Calculated properties

bare Mo(110), reaction [C4H9S]* + ZnEt2 → Et* + [C4H9S]ZnEt* (ZnEt2 = diethylzinc) at a full inhibitor layer of butanethiol (bound by BuSH → C4H9S* + ½ H2; 5.9 per nm²), less one molecule per cell,, 1.54 nm² cell by r²SCAN+rVV10 (remark: not checked against measurements; from a constrained structure, not a true saddle; the top may be a constrained point on the way into the layer) -> transition-state energy relative to the separated reactants 0.05 eV
methylated a-SiO2 slab modeling SiOCH, bearing 2.8 Si-CH3 groups and 1.4 OH groups per nm², (1,3-cyclohexadiene)(methylcyclopentadienyl)iridium adsorbed on a full inhibitor layer of (dimethylamino)trimethylsilane (bound by SiMe3(NMe2) + H* → SiC3H9* + C2H7N; 0.7 per nm²), 1.45 nm² supercell, gas pressure 10 Pa by transition-state theory on r²SCAN+rVV10 (remark: not checked against measurements; one patch of a glass that a learned potential made; the slab may have a lower form; with estimated vibrations) -> log10 of the equilibrium site occupancy (fraction of sites) by the intact molecule at 250 °C, neglecting reactions -8.9
0.50 ML O/W(110) in the (2×1) phase (3-fold hollow sites), reaction HfCp(NMe2)3 → C11H22HfN3* + H* (by C-H scission, on the surface's metal atoms; HfCp(NMe2)3 = (cyclopentadienyl)tris(dimethylamido)hafnium), 1.13 nm² supercell, gas pressure 10 Pa by transition-state theory on rev-vdW-DF2//r²SCAN+rVV10 (remark: this method missed its lab check on sticking probabilities; assumes that the H is carried off; crowded by its periodic images) -> log10 of the net rate per site in s⁻¹ at 150 °C, ignoring competing reactions -1.5, log10 of the net rate per site in s⁻¹ at 250 °C, ignoring competing reactions -2.7
H-terminated Si(110) (one H per top-layer Si atom), reaction Si-H* + Ge2H6 → Si-GeH3* + GeH4, A = 1.25 nm² per cell by rev-vdW-DF2//r²SCAN+rVV10 (remark: not checked against measurements) -> reaction energy (from the separated reactants to the separated products, with the product in its lowest form found) -0.07 eV
clean (100)-oriented TiN surface, trihydrido(trimethylamine)aluminium adsorbed on a full inhibitor layer of butanethiol (bound by BuSH → C4H9S* + ½ H2; 5.6 per nm²), less one molecule per cell,, A = 1.78 nm² per cell by r²SCAN+rVV10 (remark: not checked against measurements; its electronic state is in doubt; the adsorbed precursor has a lower state, perhaps behind a barrier; the reference layer relaxed to a lower form) -> molecular adsorption energy (negative if bound) -0.36 eV
amorphous WO3 with 4.1 OH per nm² (a model of tungsten's native oxide), carrying the product of O-H* + Mo(cht)(CO)3 → O-Mo(CO)3(cht·H)*, reaction Mo(CO)3(cht·H)* + H2 → MoH(CO)3(cht·H)* + H* (with that H on an atom that held the fragment), A = 1.46 nm² per cell by r²SCAN+rVV10 (remark: not checked against measurements; a lower path may exist; an unconfirmed saddle; one patch of a glass that a learned potential made; the precursor's own reaction is doubtful) -> activation energy from the adsorbed state 1.15 eV, transition-state energy relative to the separated reactants 1.06 eV
clean Cu(110) surface, reaction MoO2Cl2 → MoO2Cl* + Cl* at a full inhibitor layer of butanethiol (bound by BuSH → C4H9S* + ½ H2; 5.6 per nm²), A = 1.08 nm² per cell by optB88-vdW//r²SCAN+rVV10 (remark: not checked against measurements; the inhibitors move aside, over an unknown barrier) -> reaction energy from the separated reactants to the adsorbed products 0.02 eV
amorphous HfO2 with 6.7 OH per nm², HfCl4 adsorbed on a full inhibitor layer of butyl(dimethylamino)dimethylsilane (bound by SiMe2(nBu)(NMe2) + H* → SiC6H15* + C2H7N; 2.5 per nm²), 1.19 nm² cell, gas at 10 Pa by transition-state theory on r²SCAN+rVV10 (remark: not checked against measurements; one patch of a glass that a learned potential made; with estimated vibrations) -> log10 of the equilibrium site occupancy (fraction of sites) by the intact molecule at 250 °C, neglecting reactions -8.9
clean Ru(0001) surface, reaction Si(NCO)4 → Si(NCO)3* + NCO*, A = 1.01 nm² per cell by r²SCAN+rVV10 -> partial charge of the reacting Si atom at the transition state from Bader analysis 2.81 e, partial charge of the reacting N atom at the transition state from Bader analysis -1.20 e
bare Co(0001), reaction [C3H9O3Si]* + Ru(tmm)(CO)3 → [C3H9O3Si]Ru(tmm)(CO)2* + CO (Ru(tmm)(CO)3 = tricarbonyl(trimethylenemethane)ruthenium) at a full inhibitor layer of trimethoxy(propyl)silane (bound by Si(nPr)(OMe)3 → SiC6H15O3* + ½ H2; 1.4 per nm²), 1.47 nm² cell by r²SCAN+rVV10 (remark: not checked against measurements; from a constrained structure, not a true saddle; the true top may be higher) -> transition-state energy relative to the separated reactants 1.88 eV, activation energy from the adsorbed state 2.42 eV
pristine cubic TaN(100), distorted, reaction C2H3O2* + H2 → AcOH + H* at a full inhibitor layer of acetic acid (bound by AcOH → C2H3O2* + ½ H2; 5.2 per nm²), A = 1.54 nm² per cell by rev-vdW-DF2//r²SCAN+rVV10 (remark: r2SCAN+rVV10 missed its lab check on layers' densities and losses; a structure isn't fully relaxed; the ideal slab's distortion is peculiar to this cell) -> overall reaction energy, separated reactants to separated products 2.64 eV, reaction energy for desorption of the gaseous product 1.71 eV
disordered RuO2 on Ru(0001) with an OH density of 3.8 nm⁻² (ruthenium native-oxide model), reaction O-H* + Ru(EtCp)2 → O-Ru(EtCp)* + EtCpH (Ru(EtCp)2 = bis(ethylcyclopentadienyl)ruthenium) at a full inhibitor layer of bis(dimethylamino)dimethylsilane (bound by SiMe2(NMe2)2 + H* → SiC4H12N* + C2H7N; 1.9 per nm²), A = 1.57 nm² per cell by r²SCAN+rVV10 (remark: a spectator ligand has slipped on or left its metal; one patch of a glass that a learned potential made) -> partial charge of the reacting H atom at the transition state from Bader analysis 0.29 e, partial charge of the reacting Ru atom at the transition state from Bader analysis 1.09 e, partial charge of the reacting C atom at the transition state from Bader analysis -0.20 e